Relaxed structures from a DFT study of Si on C's site next to interstitial O in SiC (P63mc); 4H polytype, on the quasi-cubic site of C

They can include metastable forms, forms that only their symmetry keeps from distorting, and reference structures, such as a clean host or a free molecule. Many lattices were held, and may come from another functional. Learned potentials proposed many of the starting structures, and made any amorphous part.

A supercell with the defect (79 C, 1 O and 81 Si atoms, charge +1, net moment 1 μB), relaxed in HSE06:
161
Lattice="-6.1558 10.6622 0 7.6948 -2.6655 -10.0772 -12.3116 -5.3311 0" pbc="T T T"
Si 0.002 -5.333 -10.068
Si -1.54 -2.661 -10.076
Si -6.151 -0.001 -10.076
Si -3.077 -0.004 -10.073
Si 0.002 0.006 -10.076
Si 3.075 0.006 -10.075
Si 1.542 2.679 -10.07
Si -11.21 2.759 -8.459
C -6.199 -5.277 -8.191
C -3.037 -5.268 -8.189
C -4.624 -2.664 -8.187
C 1.488 -2.658 -8.19
C 4.483 -2.663 -8.2
C -7.716 -2.639 -8.191
C -1.536 -2.64 -8.189
C -6.146 -0.001 -8.182
C -3.078 -0.009 -8.185
C 0.004 0.015 -8.188
C 3.07 0.01 -8.184
C -9.251 0.059 -8.177
C -1.538 2.635 -8.191
C -7.537 2.655 -8.186
C -4.557 2.667 -8.189
C 1.545 2.69 -8.179
C -6.15 5.334 -8.18
C -3.09 5.327 -8.188
C -0.055 5.252 -8.191
Si -0.023 -3.551 -7.557
Si -3.06 -3.505 -7.562
Si -4.615 -0.895 -7.559
Si -1.531 -0.875 -7.56
Si 1.528 -0.883 -7.561
Si -6.05 1.772 -7.553
Si -3.057 1.76 -7.557
Si 0.01 1.784 -7.559
Si 3.069 1.787 -7.555
Si -4.615 4.438 -7.554
Si -1.578 4.385 -7.561
Si -3.166 7.106 -7.564
Si -6.182 -3.503 -7.548
Si -7.691 -0.884 -7.548
Si 4.588 -0.886 -7.542
O -9.909 2.96 -7.497
Si -7.671 4.439 -7.542
Si 1.526 4.462 -7.532
Si -4.583 -5.926 -7.426
Si -8.875 1.687 -7.362
Si -0.34 6.924 -7.422
C -7.691 -6.227 -5.655
C -9.233 -3.554 -5.662
C -6.163 -3.552 -5.657
C -3.081 -3.552 -5.667
C -7.689 -0.9 -5.654
C -4.62 -0.897 -5.668
C -1.537 -0.886 -5.665
C 1.537 -0.889 -5.666
C -6.124 1.771 -5.653
C -3.069 1.772 -5.664
C 0.004 1.781 -5.664
C -4.617 4.439 -5.658
C -1.545 4.441 -5.666
C -6.163 7.104 -5.664
C -3.084 7.105 -5.669
C -10.769 -0.878 -5.642
C -12.337 1.754 -5.598
C -7.698 4.429 -5.645
C -10.787 4.489 -5.595
C -9.142 1.708 -5.528
Si -1.545 -2.665 -5.053
Si -3.084 -0.006 -5.057
Si -10.744 2.655 -5.051
Si -1.537 2.668 -5.051
Si -4.619 7.994 -5.053
Si -6.175 -5.314 -5.001
Si -7.696 -2.67 -5.03
Si -4.619 -2.666 -5.037
Si -12.318 -0.023 -5
Si -9.212 -0.043 -4.969
Si -6.147 -0.005 -5.033
Si 0.001 0.004 -5.05
Si 3.08 -0.003 -5.05
Si -7.642 2.662 -4.975
Si -4.598 2.666 -5.031
Si 1.541 2.67 -5.045
Si -9.218 5.345 -5.006
Si -6.154 5.33 -5.034
Si -3.082 5.331 -5.037
Si -1.558 7.999 -5.007
C -9.217 -5.337 -3.168
C -10.768 -2.654 -3.162
C -3.1 -0.01 -3.178
C -10.768 2.659 -3.155
C -1.54 2.682 -3.172
C -7.711 7.986 -3.173
C -4.605 7.991 -3.174
C -7.696 -2.669 -3.141
C -4.621 -2.67 -3.149
C -12.314 -0.009 -3.125
C -9.231 -0.02 -3.102
C -6.161 -0.003 -3.146
C -0.002 0.002 -3.144
C -13.855 2.666 -3.13
C -7.672 2.671 -3.108
C -4.611 2.669 -3.143
C -12.315 5.333 -3.127
C -9.228 5.331 -3.131
C -6.151 5.334 -3.143
C -3.077 5.335 -3.147
Si -10.731 -4.424 -2.575
Si -1.586 0.91 -2.593
Si -6.16 8.842 -2.59
Si -7.69 -4.441 -2.508
Si -12.31 -1.784 -2.518
Si -9.228 -1.786 -2.496
Si -6.157 -1.778 -2.515
Si -3.083 -1.779 -2.533
Si -13.852 0.887 -2.509
Si -10.771 0.884 -2.507
Si -7.69 0.887 -2.501
Si -4.626 0.891 -2.525
Si -15.391 3.557 -2.522
Si -12.307 3.551 -2.514
Si -9.229 3.55 -2.511
Si -6.141 3.564 -2.497
Si -3.077 3.561 -2.521
Si -10.769 6.22 -2.512
Si -7.691 6.217 -2.515
Si -4.614 6.225 -2.519
C -10.71 -4.42 -0.688
C -1.61 0.92 -0.723
C -6.161 8.83 -0.716
C -12.311 -1.783 -0.622
C -9.23 -1.779 -0.608
C -6.158 -1.775 -0.62
C -13.851 0.889 -0.617
C -10.776 0.887 -0.616
C -7.698 0.895 -0.615
C -4.637 0.896 -0.629
C -15.385 3.557 -0.625
C -12.307 3.552 -0.618
C -9.235 3.55 -0.62
C -6.149 3.569 -0.607
C -3.083 3.567 -0.623
C -13.836 6.221 -0.617
C -10.764 6.221 -0.622
C -7.695 6.218 -0.622
C -4.615 6.237 -0.617
C -9.241 8.885 -0.632
Si 0.01 0.003 -0.451
Si -10.771 -2.659 -0.003
Si -12.315 -0.001 0
Si -6.172 0.001 0
Si -3.118 -0.005 -0.027
Si -16.927 2.686 -0.012
Si -1.548 2.679 -0.023
Si -15.358 5.321 0.001
Si -12.296 5.33 0
Si -9.233 5.324 -0.003
Si -3.083 5.342 -0.003
Si -10.781 7.993 -0.001
Si -7.711 7.99 -0.015
